Calculated properties

TiW in Pmmn by r²SCAN -> absorption of a small sphere in water (400 to 700 nm) 13 μm²/μm³, absorption of a small sphere in water (700 to 1350 nm) 5.0 μm²/μm³
LaTa2Ni9 in R-3m by r²SCAN -> interband ε2 (3 eV) 14, interband ε2 (5 eV) 8.3